DFT results

DFT-r2SCAN run on Ca2ScFe3O8 [Cm] finished: formation energy = -2.48 eV per atom